DFT results

pyridine adsorbed on amorphous SiO2 with 4.1 Si-CH3 per nm², molecular adsorption, coverage 0.69 nm⁻²; RPA@PBEsol//r²SCAN+rVV10 (remark: not checked against measurements; one small patch, and a learned potential made the glass); electronic adsorption energy ΔE_ads, exothermic negative: -0.43 eV
SiH2Br2 adsorbed on Si-terminated HfSi(210) (axes b < c < a); r²SCAN+rVV10//rev-vdW-DF2 (remark: the same calculation in rev-vdW-DF2 missed its lab check; some starts fell apart, so it may be short-lived); adsorbate binding energy (negative = attractive): -2.06 eV; formation energy (gas-phase references: HBr, SiH₄, H₂): -3.66 eV
Hf(OiPr)4 adsorbed on hydroxylated anatase TiO2(001), with 4.7 terminal OH per nm², molecular adsorption, coverage 0.39 nm⁻²; rev-vdW-DF2//r²SCAN+rVV10 (remark: not checked against measurements; distant slab atoms move, so it may depend on the cell's size; the real surface's reconstruction is left out; counts from the monomer, though the vapour can be largely dimers); electronic adsorption energy ΔE_ads, exothermic negative: -2.04 eV
2,2,6,6-tetramethyl-3,5-heptanedione (enol) adsorbed on amorphous Si3N4 with 4.3 NH2 and 4.3 NH per nm², molecular adsorption, coverage 0.43 nm⁻²; ωB97M-V//r²SCAN+rVV10 (remark: not checked against measurements; one small patch, and a learned potential made the glass; the surface is metastable, as it has a lower form; at best metastable, as a reacted form is lower in r2SCAN+rVV10); electronic adsorption energy ΔE_ads, exothermic negative: -0.97 eV
InMe3 adsorbed on Si(110), with one H on each top Si atom, molecular adsorption, coverage 0.80 nm⁻²; ωB97M-V//r²SCAN+rVV10 (remark: not checked against measurements); electronic adsorption energy ΔE_ads, exothermic negative: -0.51 eV
OH adsorbed on the clean m-HfO₂(001) surface, molecular adsorption, coverage 0.95 nm⁻²; rev-vdW-DF2//r²SCAN+rVV10 (remark: not checked against measurements; the surface is metastable, as it has a lower form; a bond of the surface opens); electronic adsorption energy ΔE_ads, exothermic negative: -2.67 eV
CO2 adsorbed on Al/Ir-terminated IrAl(110); r²SCAN+rVV10//rev-vdW-DF2 (remark: the same calculation in rev-vdW-DF2 missed its lab check); adsorbate binding energy (negative = attractive): -0.68 eV; formation energy (gas-phase references: H₂O, CH₄, H₂): 1.65 eV
Nb(OEt)5 adsorbed on hydroxylated α-Al2O3(0001), with 15.3 bridging OH per nm², coverage 0.73 per nm², intact; RPBE-D3//r²SCAN+rVV10 (remark: not checked against measurements; counts from the monomer, though the vapour can be largely dimers); electronic adsorption energy ΔE_ads, exothermic negative: -1.78 eV
HfCp(NMe2)3 adsorbed on amorphous InGaZnO4 with 6.9 OH per nm², molecular adsorption, coverage 0.86 nm⁻²; rev-vdW-DF2//r²SCAN+rVV10 (remark: not checked against measurements; one small patch, and a learned potential made the glass; the surface is metastable, as it has a lower form); electronic adsorption energy ΔE_ads, exothermic negative: -2.13 eV
SiH(NMe2)3 adsorbed on bare β-Ga2O3(010), molecular adsorption, coverage 0.73 nm⁻²; rev-vdW-DF2//r²SCAN+rVV10 (remark: not checked against measurements; the surface is metastable, as it has a lower form; at best metastable, as a reacted form is lower in r2SCAN+rVV10); electronic adsorption energy ΔE_ads, exothermic negative: -2.81 eV
Al(CH3CH(CH2)CH3)3 adsorbed on Al-terminated γ-TiAl(110); rev-vdW-DF2 (remark: this method missed its lab check; some starts fell apart, so it may be short-lived); adsorbate binding energy (negative = attractive): -1.12 eV; energy of formation from Al(s), CH₄(g) and H₂(g): 6.68 eV
CH3C(O)CHCCH2 adsorbed on Si-terminated PtSi(011) (axes b < a < c); optB88-vdW//rev-vdW-DF2 (remark: the same calculation in rev-vdW-DF2 missed its lab check); adsorbate binding energy (negative = attractive): -3.33 eV; formation energy (gas-phase references: CH₄, H₂O, H₂): 3.81 eV
AlMe2(OiPr) adsorbed on bare monoclinic ZrO2(-111), coverage 0.75 per nm², intact; ωB97M-V//r²SCAN+rVV10 (remark: not checked against measurements; counts from the monomer, though the vapour can be largely dimers); electronic adsorption energy ΔE_ads, exothermic negative: -3.47 eV
SiH₃ adsorbed on the clean C54 TiSi₂(001) surface, molecular adsorption, coverage 0.64 nm⁻²; optB88-vdW (remark: not checked against measurements; the thin slab distorts; the surface is metastable, as it has a lower form); electronic adsorption energy ΔE_ads, exothermic negative: -2.81 eV
Al(CH3CH(CH2)CH3)3 adsorbed on Al/Ni-terminated NiAl(110) precovered with 1.8 (Cp) per nm², 1.64 nm² surface supercell; RPBE//rev-vdW-DF2 (remark: the same calculation in rev-vdW-DF2 missed its lab check on clean surfaces; an adsorbed state may be short-lived); adsorbate binding energy (negative = attractive): 0.90 eV
AlBr(ads) on Mo(111); RPBE//rev-vdW-DF2 (remark: the same calculation in rev-vdW-DF2 missed its lab check; some starts fell apart, so it may be short-lived); adsorbate binding energy (negative = attractive): -3.14 eV; energy of formation from Al(s), HBr(g) and H₂(g): -2.83 eV